First-principles data

The Co interstitial in monoclinic HfO2 (space group P21/c) (spin-polarized, total moment 2 μB at charge state +1 and 1 μB at charge state 0, not the lowest-energy structure but a metastable one at charge state +1) was studied in HSE (remark: the host also self-traps holes; such barriers missed their lab check, and real ones can be far lower), where its Marcus capture barrier (hole capture at charge 0) equals 1.86 eV.

Interstitial N in β-Si3N4 (space group P63/m) (net spin 0 μB at charge -1 and 1 μB at charge -2, in a metastable form at charge -1) was studied in HSE (remark: one charge is never the lowest (negative U); from an extrapolated curve; such barriers missed their lab check, and real ones can be far lower), where its Marcus capture barrier (electron capture at charge -1) equals 0.12 eV and its Marcus capture barrier (hole capture at charge -2) equals 0.15 eV.

Within DD-r2SCAN, the W interstitial in wurtzite GaN (spin-polarized, total moment 2 μB at charge state +2 and 1 μB at charge state +1, not the lowest-energy structure but a metastable one at charge state +2) (remark: other motions may carry the capture; the carrier changes its orbital on the way; such barriers missed their lab check, and real ones can be far lower) is found to have a Marcus capture barrier (hole capture at charge +1) of 0.50 eV.

A vacancy of O next to a vacancy of O in β-Ga2O3 (space group C2/m) (on the O site with 3 Ga neighbours at a mean 1.91 Å and the O site with 3 Ga neighbours at a mean 1.87 Å, net spin 1 μB at charge +1 and 0 μB at charge 0, in a metastable form at charge 0) was studied in HSE (remark: one charge is never the lowest (negative U); the host also self-traps holes; such barriers missed their lab check, and real ones can be far lower), where its Marcus capture barrier (hole capture at charge 0) equals 1.01 eV.

Within DD-r2SCAN, a Mg substitutional in diamond cubic Si (space group Fd-3m) (spin-polarized, total moment 2 μB at charge state 0 and 1 μB at charge state -1) (remark: the spin is unsure; the carrier changes its orbital on the way; such barriers missed their lab check, and real ones can be far lower) is found to have a Marcus capture barrier (electron capture at charge 0) of 0.68 eV and a Marcus capture barrier (hole capture at charge -1) of 0.23 eV.

The vacancy–B complex (V_Si–B_Ge) in zincblende Si0.5Ge0.5 (ordered alloy, total magnetic moment 1 μB for q = 0 and 2 μB for q = -1) was studied in DD-r2SCAN (remark: the spin is unsure; such barriers missed their lab check, and real ones can be far lower), where its Marcus capture barrier (electron capture at charge 0) equals 0.78 eV and its Marcus capture barrier (hole capture at charge -1) equals 0.15 eV.

A Zn monovacancy in ZnGaInO4 (space group P2/m) (cation-ordered cell, M = 0 μB at charge 0, M = 1 μB at charge -1, metastable structure in charge state 0) was studied in DD-r2SCAN (remark: one charge is never the lowest (negative U); may be a broken-symmetry spin state; the carrier changes its orbital on the way; other motions may carry the capture; such barriers missed their lab check, and real ones can be far lower), where its Marcus capture barrier (electron capture at charge 0) equals 0.56 eV.

Within r²SCAN, Ir on Si's site in alpha-quartz SiO2 (space group P3221) (net spin 2 μB at charge +1 and 3 μB at charge 0, in a metastable form at charge +1) (remark: such barriers missed their lab check, and real ones can be far lower) is found to have a Marcus capture barrier (hole capture at charge 0) of 0.00 eV.